DFT results

- calcium lead fluoride Ca3PbF8 (Pm-3m, No. 221), oxygen substitutional on fluorine (OF), 1 in every 16 substituted: MS2 (remark: doubtful: it includes the strain energy of another functional's geometry) substitutional energy 3.11 eV
- ordered TiGa0.25Al0.75 (Pmmm, No. 47), zirconium substitutional on titanium (ZrTi), 1 in every 16 substituted: DFT-PBE substitutional energy 0.05 eV
- rock-salt cadmium oxide, mercury substitutional on cadmium (HgCd), 1 in every 16 substituted: MACE-MPA-0 (machine-learned potential) substitutional energy 1.89 eV
- kesterite-type Cu2ZnGeTe4, gold substitutional on zinc (AuZn), 1 in every 5 substituted: DFT (LDA) (remark: doubtful: it includes the strain energy of another functional's geometry) substitutional energy 0.77 eV
- Ba-Ac compound Ba3Ac (P63/mmc, No. 194), yttrium substitutional on barium (YBa), 1 in every 18 substituted: DFT-r2SCAN substitutional energy 0.44 eV
- HfZrSe2Te2 (P-3m1, No. 164), titanium substitutional on hafnium (TiHf), 1 in every 4 substituted: PET-OMat-S (machine-learned potential) (remark: doubtful: it includes the strain energy of another functional's geometry) substitutional energy 0.39 eV
- spinel nickel germanate, gallium substitutional on germanium (GaGe), 1 in every 4 substituted: DFT-PBEsol substitutional energy -0.16 eV
- InGa3SeS3 (P3m1, No. 156), arsenic substitutional on selenium (AsSe), 1 in every 4 substituted: r²SCAN+D4 substitutional energy 1.78 eV
- GeSi11 (P3m1, No. 156), arsenic substitutional on germanium (AsGe), 1 in every 4 substituted: DFT-PBEsol substitutional energy 0.30 eV
- YTaC2 (R-3m), Zr substituting for Ta, 1 in 7: PET-OMAD-S (machine-learned potential) substitutional energy 0.20 eV
- Nb2WMoS8 (P-6m2), Sb substituting for S (site 1 of 4), 1 in 24: DFT-r2SCAN (remark: doubtful: it includes the strain energy of another functional's geometry) substitutional energy 2.45 eV
- WMoAl10 (P312), Cd substituting for Al (site 5 of 5), 1 in 40: PET-OMat-S (machine-learned potential) substitutional energy 1.38 eV
- ordered Ni2Ge0.25Si0.75 (Pm, No. 6), cobalt substitutional on nickel (CoNi) (site 5 of 8), 1 in every 16 substituted: r²SCAN+rVV10 (remark: doubtful: it includes the strain energy of another functional's geometry) substitutional energy 0.28 eV
- indium gallium aluminum nitride InGa2Al5N8 (P-42m, No. 111), tin substitutional on aluminum (SnAl) (site 2 of 2), 1 in every 10 substituted: PBE+D3 (remark: doubtful: it includes the strain energy of another functional's geometry) substitutional energy 5.24 eV
- Ga4N3P (P3m1, No. 156), germanium substitutional on phosphorus (GeP), 1 in every 4 substituted: SevenNet-0 (machine-learned potential) substitutional energy 0.82 eV
- ordered Mg0.5Zn0.5O (P3m1, No. 156), manganese substitutional on zinc (MnZn), biaxial ε_∥ = +3% on (0001), doping level 1/9: DFT-PBEsol substitutional energy 0.46 eV
- iron aluminum carbide Fe6Al2C (P4/mmm, No. 123), cobalt substitutional on iron (CoFe) (14-fold site), 1 in every 24 substituted: DFT-PBEsol substitutional energy -0.16 eV
- ordered Ge0.5Si2.5N4 (I-4, No. 82), boron substitutional on silicon (BSi) (site 2 of 2), 1 in every 10 substituted: RPBE (remark: doubtful: it includes the strain energy of another functional's geometry) substitutional energy 2.44 eV
- Ga4Te2SeS (P3m1), Cl substituting for S, 1 in 4: DFT (LDA) (remark: doubtful: it includes the strain energy of another functional's geometry) substitutional energy 0.46 eV
- ordered SnS1.5Se0.5 (Ima2, No. 46), tellurium substitutional on selenium (TeSe), 1 in every 4 substituted: DFT-PBEsol (remark: doubtful: it includes the strain energy of another functional's geometry) substitutional energy 0.62 eV
- zinc indium aluminum oxide Zn3InAlO6 (R3m, No. 160), gallium substitutional on zinc (GaZn) (site 1 of 3), 1 in every 12 substituted: DFT-PBEsol (remark: doubtful) substitutional energy -0.28 eV
- CuSn3O4 (P4mm), Ga substituting for Sn (site 3 of 3), 1 in 12: SevenNet-0 (machine-learned potential) (remark: doubtful: it includes the strain energy of another functional's geometry) substitutional energy 0.31 eV
- Pt-Ga compound Pt5Ga3 (Cmmm, No. 65), silicon substitutional on gallium (SiGa) (next to 2 Ga and 10 Pt), 1 in every 12 substituted: vdW-DF-cx (remark: doubtful: it includes the strain energy of another functional's geometry) substitutional energy 0.58 eV
- yttrium scandium indium nitride YScInN3 (P3m1, No. 156), mercury substitutional on indium (HgIn), 1 in every 4 substituted: DFT-r2SCAN substitutional energy 3.54 eV